When a Cl_{O}-Al_{Zr} pair in baddeleyite (zirconia) (charge -1, spin 1/2, on the O site with 3 Zr at a mean 2.09 Å, about C1 symmetry, nucleus: Zr with 7 O at 2.07 to 2.27 Å, 3.19 Å from the atom with the most spin) is calculated with DD-PBE0 on HSE06 geometries (remark: hardly checked against measurements for such a metal; the orbital term is left out, and may be large; the isotropic part lacks core polarization), the axial ⁹¹Zr hyperfine coupling b (A∥ = a + 2b) is -7.04 MHz.